Simulation summary

VPt (P4/mmm), (101) surface, 11.0 Å film by r2SCAN -> surface energy 2.4 J/m2